First-principles data

crystal	case	method	remark	minimum C(molecule)–Al(surface) distance [Å]	minimum Ru(molecule)–O(surface) distance [Å]	adsorption-induced elongation of the molecule's longest-stretched Ru-C bond [%]	adsorbate net charge from Bader analysis [e]
bare a-Al₂O₃	tricarbonyl(trimethylenemethane)ruthenium adsorbed, 1.11 nm² supercell	r2SCAN+rVV10	one patch of a glass that a learned potential made; the adsorbed molecule has a nearly broken bond	2.02	2.17	53	-0.11